[LDA (VWN)] TiZr2S6, 2D slab, uniaxial strain εyy = -1.2%, y in-plane and ⊥ shortest lattice vector: calculated band gap Eg = 0.43 eV
[GGA-PBE] rhombohedral AuSbTe2 (R3m, no. 160) (remark: doubtful: it includes the strain energy of another functional's geometry): ΔHf = -0.03 eV atom⁻¹